Relaxed structures from a DFT study of Cl substituting for Si at the coincidence interface of Si-terminated NiSi2(111) with N-terminated TiN(111)

They can include metastable forms and reference structures, such as a clean host or a free molecule. Learned potentials proposed many of the starting structures, and made any amorphous part.

A periodic cell (ClN48Ni36Si71Ti36), relaxed in r2SCAN with the first 45 atoms held:
192
Lattice="9.52 3.2978 0 -7.616 6.5957 0 -0.0159 -0.3525 24.9285" pbc="T T T"
Ti 0.306 1.656 19.233
Ti 2.287 3.661 19.218
Ti -0.454 4.377 19.205
Ti -3.348 4.911 19.335
Ti -6.318 5.461 19.349
Ti 3.211 0.944 19.36
Ti -2.504 2.222 19.355
Ti 8.033 2.756 19.421
Ti 5.094 3.204 19.421
Ti 4.212 5.913 19.357
Ti 1.45 6.527 19.365
Ti -1.447 7.036 19.392
N 1.895 2.041 20.399
N -0.888 2.814 20.391
N 1.159 4.834 20.39
N 4.813 1.485 20.456
N 6.697 3.858 20.46
N -1.688 5.34 20.525
N 0.177 7.631 20.457
N 0.099 0.089 20.561
N -3.789 3.319 20.61
N 3.753 4.257 20.557
N -4.71 5.871 20.609
N 3.059 7.093 20.62
Si -4.98 4.329 21.495
Si 1.004 1.163 21.707
Si -1.187 4.036 21.697
Si 2.369 4.491 21.696
Si 6.536 4.207 22.139
Si 0.58 7.601 22.135
Si -3.011 7.752 22.138
Ni -3.132 3.182 22.677
Ni -4.908 6.486 22.681
Ni 2.627 6.594 22.68
Ni 0.74 3.223 22.897
Ni 8.427 3.162 22.915
Ni 4.562 3.312 22.918
Ni -1.251 6.493 22.939
Si -1.142 2.089 23.432
Si 2.664 2.154 23.442
Si 0.696 5.419 23.445
Si 6.453 2.124 23.494
Si -3.08 5.336 23.52
Si 4.481 5.473 23.521
Si 2.723 8.744 23.526
Si -3.102 3.567 0.051
Si -4.939 6.846 0.058
Si 2.65 6.912 0.058
Si 0.744 3.567 0.175
Si 4.516 3.628 0.195
Si 8.409 3.578 0.193
Si -1.195 6.824 0.21
Ni 2.656 2.429 0.91
Ni -1.206 2.49 0.89
Ni 6.441 2.48 0.895
Ni 0.765 5.789 0.895
Ni -3.098 5.73 0.965
Ni 4.527 5.827 0.953
Ni 2.687 9.074 0.963
Si 2.642 4.662 1.642
Si 0.746 7.976 1.648
Si 0.722 1.391 1.661
Si -1.162 4.672 1.665
Si 6.431 4.689 1.665
Si -3.072 7.945 1.687
Si -4.98 4.681 1.76
Si -1.2 2.484 3.219
Si 2.631 2.456 3.24
Si 6.427 2.471 3.235
Si 0.73 5.763 3.218
Si -3.113 5.76 3.277
Si 4.538 5.811 3.259
Si 2.634 9.073 3.268
Ni 2.65 4.664 3.946
Ni 0.705 7.952 3.949
Ni 0.689 1.398 3.977
Ni -1.181 4.674 3.988
Ni 6.436 4.683 3.983
Ni -3.087 7.952 4.025
Ni -5.001 4.691 4.113
Si 8.332 3.558 4.747
Si -3.074 3.572 4.803
Si 0.726 3.585 4.754
Si 4.555 3.572 4.763
Si -1.188 6.846 4.803
Si -5.048 6.918 4.832
Si 2.597 6.86 4.77
Si 2.663 4.674 6.276
Si 0.657 7.902 6.291
Si 0.58 1.456 6.418
Si -1.19 4.611 6.396
Si -5.056 4.723 6.44
Si 6.49 4.679 6.357
Si -3.139 7.953 6.374
Ni 8.291 3.417 6.992
Ni -3.168 3.603 7.041
Ni 4.556 3.558 7.029
Ni 0.81 3.687 7
Ni -1.234 6.846 7.104
Ni 2.532 6.838 7.051
Ni -5.122 6.98 7.116
Si 4.402 5.739 7.789
Si 6.398 2.466 7.888
Si 2.642 2.596 7.925
Si 0.647 5.784 7.946
Si -3.212 5.872 7.902
Si 2.565 9.009 7.885
Ni -0.967 2.339 8.013
Cl -2.705 3.035 9.212
Si 8.333 3.533 9.321
Si 0.638 3.627 9.314
Si 4.556 3.645 9.486
Si 2.48 6.778 9.49
Si -1.274 6.939 9.505
Si -5.296 7.166 9.499
Ni 6.458 2.52 10.145
Ni 4.498 5.855 10.069
Ni -3.286 6.211 10.136
Ni 0.31 1.628 10.22
Ni 2.634 2.765 10.226
Ni 0.484 5.736 10.215
Ni 2.501 8.952 10.19
Si -4.906 4.763 10.374
Si 0.478 7.828 11.246
Si 4.581 1.625 11.261
Si -1.367 2.752 11.383
Si -1.656 5.127 11.356
Si 6.581 4.235 11.508
Si 2.327 3.779 12.212
Si 0.542 1.52 12.317
Si -6.181 5.431 12.323
Si 4.334 6.002 12.258
N 4.787 1.602 13.038
N 0.205 7.674 13.021
N 0.274 -0.026 13.148
N -0.761 2.545 13.114
N 3.792 4.444 13.07
N 1.168 4.784 13.141
N -1.792 5.387 13.094
N 3.105 7.122 13.083
N 1.937 2.213 13.165
N 6.732 3.813 13.19
N -3.823 3.163 13.264
N -4.78 5.955 13.264
Ti -0.172 5.969 14.126
Ti 6.448 2.076 14.217
Ti -3.091 6.509 14.166
Ti -2.173 3.754 14.288
Ti -1.232 0.978 14.394
Ti 3.644 2.64 14.362
Ti 0.694 3.288 14.436
Ti 5.491 4.82 14.416
Ti 1.637 8.173 14.376
Ti 1.744 0.51 14.546
Ti -4.929 4.34 14.501
Ti 2.608 5.473 14.45
N -0.563 4.358 15.533
N -1.477 7.061 15.48
N 3.336 1.021 15.598
N 0.382 1.585 15.612
N -2.464 2.111 15.589
N 7.998 2.664 15.579
N 5.173 3.183 15.591
N 2.326 3.78 15.596
N -3.354 4.88 15.578
N 1.334 6.556 15.57
N -6.264 5.437 15.655
N 4.207 5.964 15.654
Ti 4.85 1.56 16.838
Ti 2.006 2.13 16.833
Ti -0.877 2.664 16.814
Ti 1.033 4.915 16.796
Ti -1.803 5.434 16.752
Ti 0.118 7.64 16.825
Ti 0.084 -0.073 16.862
Ti -3.736 3.205 16.855
Ti 6.724 3.76 16.86
Ti 3.895 4.334 16.86
Ti -4.618 5.966 16.852
Ti 2.95 7.108 16.878
N 0.714 3.239 17.989
N -2.136 3.809 18.037
N 1.666 0.467 18.061
N -1.243 1.041 18.079
N 6.438 2.122 18.138
N 3.609 2.622 18.08
N -4.981 4.331 18.109
N 5.468 4.853 18.115
N 2.64 5.426 18.06
N -0.2 6.024 18.059
N -3.045 6.521 18.097
N 1.659 8.196 18.114

A periodic cell (ClN48Ni36Si71Ti36), relaxed in r2SCAN with the first 45 atoms held:
192
Lattice="9.52 3.2978 0 -7.616 6.5957 0 -0.0159 -0.3525 24.9285" pbc="T T T"
Ti 0.306 1.656 19.233
Ti 2.287 3.661 19.218
Ti -0.454 4.377 19.205
Ti -3.348 4.911 19.335
Ti -6.318 5.461 19.349
Ti 3.211 0.944 19.36
Ti -2.504 2.222 19.355
Ti 8.033 2.756 19.421
Ti 5.094 3.204 19.421
Ti 4.212 5.913 19.357
Ti 1.45 6.527 19.365
Ti -1.447 7.036 19.392
N 1.895 2.041 20.399
N -0.888 2.814 20.391
N 1.159 4.834 20.39
N 4.813 1.485 20.456
N 6.697 3.858 20.46
N -1.688 5.34 20.525
N 0.177 7.631 20.457
N 0.099 0.089 20.561
N -3.789 3.319 20.61
N 3.753 4.257 20.557
N -4.71 5.871 20.609
N 3.059 7.093 20.62
Si -4.98 4.329 21.495
Si 1.004 1.163 21.707
Si -1.187 4.036 21.697
Si 2.369 4.491 21.696
Si 6.536 4.207 22.139
Si 0.58 7.601 22.135
Si -3.011 7.752 22.138
Ni -3.132 3.182 22.677
Ni -4.908 6.486 22.681
Ni 2.627 6.594 22.68
Ni 0.74 3.223 22.897
Ni 8.427 3.162 22.915
Ni 4.562 3.312 22.918
Ni -1.251 6.493 22.939
Si -1.142 2.089 23.432
Si 2.664 2.154 23.442
Si 0.696 5.419 23.445
Si 6.453 2.124 23.494
Si -3.08 5.336 23.52
Si 4.481 5.473 23.521
Si 2.723 8.744 23.526
Si -3.087 3.578 0.052
Si -4.925 6.864 0.052
Si 2.67 6.928 0.055
Si 0.754 3.595 0.172
Si 4.534 3.642 0.192
Si 8.427 3.598 0.186
Si -1.171 6.845 0.205
Ni -1.187 2.505 0.89
Ni 2.662 2.453 0.891
Ni 6.469 2.501 0.888
Ni 0.793 5.822 0.897
Ni 2.707 9.095 0.942
Ni -3.076 5.751 0.95
Ni 4.546 5.837 0.953
Si -1.133 4.696 1.636
Si 2.661 4.68 1.644
Si -3.054 7.977 1.648
Si 0.777 8.009 1.65
Si 0.743 1.406 1.651
Si -4.96 4.702 1.728
Si 6.452 4.706 1.663
Si -1.163 2.512 3.218
Si 2.652 2.5 3.218
Si 6.469 2.519 3.226
Si 0.777 5.813 3.217
Si 2.669 9.111 3.243
Si -3.073 5.802 3.251
Si 4.569 5.838 3.256
Ni -1.13 4.715 3.939
Ni 0.727 1.418 3.967
Ni 2.677 4.696 3.955
Ni 6.47 4.715 3.985
Ni -3.06 8.016 3.955
Ni 0.762 8.014 3.958
Ni -4.97 4.733 4.056
Si -3.033 3.616 4.74
Si 0.758 3.608 4.736
Si -1.148 6.903 4.703
Si 4.587 3.628 4.771
Si 8.361 3.616 4.776
Si 2.647 6.894 4.771
Si -4.992 6.954 4.785
Si -1.122 4.674 6.327
Si 2.696 4.728 6.32
Si 0.753 7.983 6.313
Si -3.081 8.064 6.283
Si 0.642 1.469 6.406
Si -5.008 4.758 6.37
Si 6.534 4.788 6.407
Ni -1.193 6.919 6.94
Ni 8.344 3.538 7.039
Ni -3.08 3.696 6.974
Ni 0.804 3.655 6.976
Ni 2.641 6.89 7.039
Ni 4.615 3.64 7.052
Ni -5.001 7.03 7.068
Si -3.108 5.901 7.756
Si 2.672 9.089 7.835
Si 6.451 2.507 7.859
Si 2.687 2.639 7.904
Si 0.699 5.809 7.861
Si 4.565 5.847 7.92
Ni -1.12 2.477 8.301
Si -2.923 3.762 9.196
Si -1.319 6.958 9.226
Si 0.704 3.641 9.284
Si 8.33 3.58 9.367
Si 4.613 3.656 9.488
Si -5.091 7.182 9.47
Ni -3.174 6.014 10.013
Ni 6.479 2.437 10.143
Ni 0.211 5.655 10.147
Ni -6.755 5.755 10.097
Ni 0.435 1.586 10.192
Ni 2.679 2.788 10.205
Ni 4.957 5.763 10.195
Si -4.832 4.677 10.415
Cl 1.876 7.049 10.586
Si -1.466 2.664 10.73
Si 4.534 1.523 11.209
Si 6.505 4.262 11.428
Si -1.602 5.047 11.375
Si -0.125 7.558 11.443
Si 2.307 3.774 12.218
Si 0.404 1.59 12.319
Si -6.137 5.489 12.346
Si 4.348 6.028 12.288
N 4.758 1.557 13.01
N 0.244 -0.029 13.118
N 1.9 2.212 13.145
N 6.69 3.82 13.135
N 3.774 4.462 13.067
N -1.8 5.334 13.102
N 3.121 7.163 13.115
N 0.111 7.62 13.128
N 1.159 4.782 13.172
N -0.766 2.538 13.253
N -3.822 3.174 13.293
N -4.759 5.968 13.279
Ti 6.39 2.095 14.246
Ti -2.151 3.695 14.239
Ti -0.188 5.917 14.218
Ti -3.081 6.503 14.172
Ti -1.275 0.965 14.371
Ti 3.624 2.639 14.353
Ti 5.468 4.812 14.418
Ti 1.624 8.176 14.377
Ti 1.729 0.526 14.526
Ti 0.691 3.258 14.452
Ti -4.932 4.347 14.531
Ti 2.597 5.475 14.452
N -1.491 7.054 15.504
N 3.323 1.014 15.595
N 0.381 1.567 15.634
N -2.475 2.099 15.593
N 7.991 2.655 15.585
N 5.157 3.181 15.595
N 2.329 3.776 15.607
N -0.573 4.339 15.554
N -3.351 4.87 15.585
N 1.332 6.556 15.585
N -6.278 5.441 15.652
N 4.201 5.964 15.66
Ti 4.841 1.554 16.838
Ti 2.012 2.126 16.844
Ti -0.876 2.665 16.814
Ti 1.039 4.91 16.807
Ti -1.826 5.423 16.77
Ti 0.105 7.633 16.828
Ti 0.086 -0.079 16.866
Ti -3.739 3.201 16.863
Ti 6.724 3.747 16.856
Ti 3.903 4.328 16.859
Ti -4.638 5.968 16.863
Ti 2.941 7.099 16.878
N 0.713 3.235 17.993
N -2.139 3.803 18.044
N 1.659 0.47 18.065
N -1.246 1.035 18.079
N 6.433 2.118 18.141
N 3.608 2.621 18.084
N -4.986 4.328 18.107
N 5.47 4.848 18.118
N 2.643 5.423 18.064
N -0.201 6.019 18.061
N -3.051 6.52 18.098
N 1.655 8.193 18.114

A periodic cell (ClN48Ni36Si71Ti36), relaxed in r2SCAN with the first 45 atoms held:
192
Lattice="9.52 3.2978 0 -7.616 6.5957 0 -0.0159 -0.3525 24.9285" pbc="T T T"
Ti 0.306 1.656 19.233
Ti 2.287 3.661 19.218
Ti -0.454 4.377 19.205
Ti -3.348 4.911 19.335
Ti -6.318 5.461 19.349
Ti 3.211 0.944 19.36
Ti -2.504 2.222 19.355
Ti 8.033 2.756 19.421
Ti 5.094 3.204 19.421
Ti 4.212 5.913 19.357
Ti 1.45 6.527 19.365
Ti -1.447 7.036 19.392
N 1.895 2.041 20.399
N -0.888 2.814 20.391
N 1.159 4.834 20.39
N 4.813 1.485 20.456
N 6.697 3.858 20.46
N -1.688 5.34 20.525
N 0.177 7.631 20.457
N 0.099 0.089 20.561
N -3.789 3.319 20.61
N 3.753 4.257 20.557
N -4.71 5.871 20.609
N 3.059 7.093 20.62
Si -4.98 4.329 21.495
Si 1.004 1.163 21.707
Si -1.187 4.036 21.697
Si 2.369 4.491 21.696
Si 6.536 4.207 22.139
Si 0.58 7.601 22.135
Si -3.011 7.752 22.138
Ni -3.132 3.182 22.677
Ni -4.908 6.486 22.681
Ni 2.627 6.594 22.68
Ni 0.74 3.223 22.897
Ni 8.427 3.162 22.915
Ni 4.562 3.312 22.918
Ni -1.251 6.493 22.939
Si -1.142 2.089 23.432
Si 2.664 2.154 23.442
Si 0.696 5.419 23.445
Si 6.453 2.124 23.494
Si -3.08 5.336 23.52
Si 4.481 5.473 23.521
Si 2.723 8.744 23.526
Si -3.08 3.552 0.053
Si -4.921 6.832 0.057
Si 2.671 6.9 0.059
Si 0.765 3.555 0.176
Si 4.541 3.606 0.193
Si 8.427 3.568 0.191
Si -1.165 6.81 0.207
Ni 2.68 2.41 0.907
Ni -1.181 2.475 0.901
Ni 6.471 2.462 0.9
Ni 0.796 5.78 0.901
Ni 4.553 5.799 0.948
Ni -3.067 5.717 0.959
Ni 2.703 9.063 0.951
Si 2.669 4.64 1.646
Si 0.751 1.372 1.664
Si -4.956 4.662 1.721
Si -1.128 4.659 1.66
Si 6.46 4.666 1.668
Si -3.042 7.93 1.683
Si 0.775 7.963 1.662
Si 2.678 2.429 3.236
Si 6.476 2.446 3.243
Si -1.153 2.453 3.23
Si 0.778 5.743 3.224
Si 4.583 5.769 3.249
Si -3.061 5.732 3.264
Si 2.669 9.052 3.253
Ni 0.745 1.365 3.989
Ni -1.123 4.65 3.982
Ni 2.691 4.628 3.953
Ni 6.485 4.646 3.993
Ni -4.967 4.659 4.037
Ni -3.039 7.926 4.019
Ni 0.762 7.933 3.979
Si -3.038 3.545 4.757
Si 0.772 3.549 4.754
Si 4.606 3.549 4.774
Si 8.378 3.542 4.774
Si -1.132 6.816 4.793
Si 2.662 6.823 4.767
Si -4.989 6.863 4.803
Si 2.717 4.625 6.294
Si -4.999 4.663 6.346
Si 0.746 7.878 6.32
Si 0.654 1.388 6.425
Si -1.136 4.561 6.39
Si 6.559 4.673 6.412
Si -3.055 7.925 6.354
Ni 8.363 3.419 7.033
Ni -3.115 3.588 6.996
Ni 0.843 3.591 7.006
Ni 2.658 6.788 7.05
Ni 4.617 3.528 7.053
Ni -1.154 6.796 7.09
Ni -5.013 6.867 7.094
Si -3.091 5.77 7.829
Si 6.467 2.409 7.894
Si 2.703 2.477 7.859
Si 0.743 5.724 7.914
Si 4.571 5.706 7.873
Si 2.634 8.969 7.883
Ni -1.171 2.374 8.258
Si 0.597 3.497 9.26
Si -3.008 3.593 9.258
Si 8.33 3.479 9.378
Si 2.594 6.721 9.428
Si 4.631 3.522 9.491
Si -1.203 6.847 9.489
Si -5.129 6.956 9.478
Ni 6.506 2.399 10.148
Ni 2.707 2.489 10.092
Ni 4.687 5.721 10.148
Ni -3.159 5.878 10.066
Ni 0.443 1.474 10.195
Ni 0.546 5.661 10.191
Ni 2.553 8.866 10.176
Si -4.906 4.62 10.525
Si -1.399 2.615 10.767
Cl 1.976 4.261 11.183
Si -2.99 8.036 11.182
Si 0.5 7.767 11.281
Si 6.507 4.248 11.421
Si -1.495 4.988 11.353
Si 0.487 1.609 12.342
Si -6.233 5.434 12.341
Si 4.31 5.957 12.327
N 4.765 1.56 12.972
N 0.227 -0.026 13.15
N 6.711 3.848 13.138
N -1.795 5.35 13.06
N 3.076 7.115 13.115
N 0.181 7.684 13.053
N -0.746 2.562 13.22
N 1.888 2.101 13.266
N -3.818 3.197 13.277
N 3.904 4.497 13.251
N -4.809 5.943 13.258
N 1.052 4.914 13.438
Ti 3.556 2.725 14.131
Ti -3.137 6.511 14.146
Ti 6.406 2.114 14.192
Ti -2.155 3.716 14.228
Ti -0.247 6 14.173
Ti -1.236 0.988 14.363
Ti 0.719 3.32 14.395
Ti 5.508 4.83 14.437
Ti 2.566 5.457 14.408
Ti 1.612 8.185 14.405
Ti 1.716 0.51 14.54
Ti -4.939 4.342 14.52
N 5.139 3.186 15.548
N -1.505 7.082 15.495
N 3.317 1.041 15.554
N 0.378 1.576 15.645
N -2.454 2.125 15.599
N 7.98 2.671 15.582
N 2.329 3.78 15.593
N -0.575 4.35 15.567
N -3.357 4.882 15.571
N 1.338 6.574 15.618
N -6.282 5.428 15.67
N 4.201 5.98 15.68
Ti 4.833 1.568 16.817
Ti 2.014 2.131 16.827
Ti -0.881 2.662 16.822
Ti 1.033 4.924 16.824
Ti -1.832 5.449 16.765
Ti 0.091 7.65 16.847
Ti 0.076 -0.087 16.879
Ti -3.72 3.223 16.87
Ti 6.738 3.764 16.856
Ti 3.906 4.331 16.851
Ti -4.639 5.961 16.861
Ti 2.955 7.118 16.909
N 0.719 3.238 17.989
N -2.13 3.816 18.043
N 1.66 0.47 18.063
N -1.243 1.043 18.086
N 6.423 2.129 18.136
N 3.601 2.629 18.077
N -4.978 4.33 18.117
N 5.473 4.856 18.112
N 2.646 5.421 18.064
N -0.211 6.026 18.064
N -3.058 6.529 18.09
N 1.65 8.191 18.12

A periodic cell (ClN48Ni36Si71Ti36), relaxed in r2SCAN with the first 45 atoms held:
192
Lattice="9.52 3.2978 0 -7.616 6.5957 0 -0.0159 -0.3525 24.9285" pbc="T T T"
Ti 0.306 1.656 19.233
Ti 2.287 3.661 19.218
Ti -0.454 4.377 19.205
Ti -3.348 4.911 19.335
Ti -6.318 5.461 19.349
Ti 3.211 0.944 19.36
Ti -2.504 2.222 19.355
Ti 8.033 2.756 19.421
Ti 5.094 3.204 19.421
Ti 4.212 5.913 19.357
Ti 1.45 6.527 19.365
Ti -1.447 7.036 19.392
N 1.895 2.041 20.399
N -0.888 2.814 20.391
N 1.159 4.834 20.39
N 4.813 1.485 20.456
N 6.697 3.858 20.46
N -1.688 5.34 20.525
N 0.177 7.631 20.457
N 0.099 0.089 20.561
N -3.789 3.319 20.61
N 3.753 4.257 20.557
N -4.71 5.871 20.609
N 3.059 7.093 20.62
Si -4.98 4.329 21.495
Si 1.004 1.163 21.707
Si -1.187 4.036 21.697
Si 2.369 4.491 21.696
Si 6.536 4.207 22.139
Si 0.58 7.601 22.135
Si -3.011 7.752 22.138
Ni -3.132 3.182 22.677
Ni -4.908 6.486 22.681
Ni 2.627 6.594 22.68
Ni 0.74 3.223 22.897
Ni 8.427 3.162 22.915
Ni 4.562 3.312 22.918
Ni -1.251 6.493 22.939
Si -1.142 2.089 23.432
Si 2.664 2.154 23.442
Si 0.696 5.419 23.445
Si 6.453 2.124 23.494
Si -3.08 5.336 23.52
Si 4.481 5.473 23.521
Si 2.723 8.744 23.526
Si -3.081 3.584 0.058
Si -4.921 6.863 0.059
Si 2.671 6.93 0.062
Si 0.767 3.59 0.18
Si 4.542 3.644 0.196
Si 8.428 3.601 0.193
Si -1.166 6.845 0.21
Ni 2.683 2.449 0.913
Ni -1.181 2.512 0.903
Ni 6.471 2.498 0.903
Ni 0.796 5.816 0.906
Ni -3.069 5.758 0.969
Ni 4.552 5.841 0.955
Ni 2.705 9.099 0.959
Si 0.752 1.415 1.665
Si -4.956 4.707 1.735
Si -1.127 4.701 1.667
Si 2.67 4.68 1.655
Si 6.458 4.706 1.671
Si -3.041 7.975 1.698
Si 0.776 8.003 1.668
Si -1.152 2.52 3.234
Si 2.68 2.497 3.246
Si 6.475 2.511 3.25
Si 0.777 5.806 3.233
Si -3.063 5.806 3.279
Si 4.577 5.841 3.26
Si 2.669 9.118 3.265
Ni 0.743 1.439 3.984
Ni -1.127 4.72 3.989
Ni 2.691 4.698 3.964
Ni 6.476 4.715 3.995
Ni -3.035 8.003 4.045
Ni 0.76 7.998 3.986
Ni -4.967 4.737 4.065
Si -3.035 3.619 4.746
Si 0.773 3.622 4.774
Si 4.601 3.626 4.804
Si 8.381 3.616 4.768
Si -1.129 6.888 4.815
Si 2.659 6.896 4.784
Si -4.995 6.953 4.826
Si 2.72 4.722 6.314
Si 0.763 7.976 6.334
Si 0.665 1.492 6.438
Si -1.121 4.66 6.402
Si -5.001 4.779 6.38
Si 6.55 4.762 6.407
Si -3.049 8.029 6.387
Ni 8.371 3.528 7.016
Ni -3.109 3.679 6.978
Ni 0.851 3.696 7.022
Ni 4.622 3.635 7.097
Ni -1.135 6.889 7.115
Ni 2.665 6.888 7.069
Ni -5.013 6.989 7.12
Si -3.095 5.873 7.844
Si 6.484 2.512 7.892
Si 2.694 2.601 7.942
Si 4.571 5.835 7.891
Si 2.641 9.066 7.946
Si 0.781 5.833 7.951
Ni -1.053 2.497 8.245
Si -2.863 3.623 9.162
Si 0.731 3.695 9.337
Si 8.336 3.652 9.335
Si 4.643 3.678 9.525
Si 2.595 6.851 9.541
Si -1.144 6.989 9.499
Si -5.118 7.161 9.534
Ni 6.532 2.538 10.15
Ni -3.056 6.097 10.065
Ni 0.46 1.642 10.202
Ni 2.709 2.793 10.225
Ni 0.625 5.789 10.217
Ni 4.723 5.83 10.156
Ni 2.478 9.049 10.203
Si -1.386 2.73 10.784
Cl -4.257 4.561 10.975
Si 4.623 1.597 11.211
Si -1.314 5.103 11.328
Si 0.55 7.85 11.264
Si 6.526 4.352 11.437
Si 2.295 3.75 12.223
Si 0.417 1.568 12.328
Si -6.228 5.462 12.262
Si 4.277 5.913 12.321
N 4.778 1.579 13.002
N -1.764 5.344 13.029
N 0.209 7.671 13.024
N 6.697 3.848 13.136
N 3.759 4.399 13.111
N 3.102 7.123 13.05
N 0.229 -0.009 13.173
N 1.9 2.204 13.155
N -0.769 2.547 13.227
N 1.157 4.776 13.159
N -4.82 5.964 13.248
N 5.659 6.415 13.303
Ti -0.18 5.96 14.143
Ti -3.09 6.488 14.115
Ti 6.433 2.076 14.172
Ti -2.163 3.708 14.215
Ti -1.266 0.976 14.37
Ti 3.625 2.619 14.358
Ti 5.48 4.795 14.446
Ti 1.63 8.181 14.375
Ti 1.726 0.51 14.523
Ti 0.678 3.268 14.453
Ti -4.946 4.339 14.483
Ti 2.585 5.46 14.467
N -0.577 4.35 15.531
N -3.361 4.868 15.55
N -1.491 7.055 15.453
N 3.328 1.004 15.584
N 0.378 1.573 15.633
N -2.474 2.107 15.591
N 7.989 2.657 15.574
N 5.163 3.164 15.589
N 2.325 3.77 15.608
N -6.273 5.434 15.649
N 1.327 6.555 15.576
N 4.194 5.962 15.661
Ti -1.823 5.428 16.736
Ti 4.846 1.551 16.825
Ti 2.011 2.126 16.842
Ti -0.887 2.662 16.817
Ti 1.031 4.91 16.805
Ti -4.631 5.965 16.842
Ti 0.105 7.63 16.817
Ti 0.082 -0.079 16.866
Ti -3.743 3.206 16.853
Ti 6.722 3.747 16.862
Ti 3.893 4.328 16.868
Ti 2.942 7.103 16.879
N 0.711 3.235 17.989
N -2.141 3.81 18.035
N 1.662 0.466 18.06
N -1.247 1.037 18.079
N 6.434 2.116 18.137
N 3.61 2.616 18.081
N -4.987 4.33 18.105
N 5.469 4.851 18.114
N 2.639 5.424 18.062
N -0.209 6.019 18.054
N -3.05 6.516 18.09
N 1.653 8.192 18.112
